Calculated properties

Calculations on hafnon (hafnium orthosilicate) (under uniaxial strain of +1% in the [001] direction) with HSE06 hybrid DFT (remark: doubtful: two programs disagree under PBEsol) yield a hole mass (harmonic mean over directions) of 2.153 m_e.